Calculated properties

Task: estimate the DFT (r2SCAN) result for Ag1 Sc1 Zr1 (space group Cmcm).
Answer: plasma frequency 3.24 eV, square root of the mean-square Fermi velocity 3.01 ×10⁵ m/s, ρ0 × λ 15.6 ×10⁻¹⁶ Ω m², minimum unscreened plasma frequency 2.53 eV, ωp,max 3.64 eV and resistivity scaling figure of merit ρλ for the best axis 12.1 ×10⁻¹⁶ Ω m²